PBEsol predicts that a neutral Bi vacancy in Bi2Pd [Fm-3m] (24-atom cell) has a density of states within about 0.4 eV of the Fermi energy of 0.456 states/eV per atom.

PBEsol predicts that orthorhombic Co5 Mn6 Ni1 [Immm, #71] has a lowest q = 0 optical phonon frequency ν$_{opt}$ (minus sign if imaginary) of 145.8 1/cm.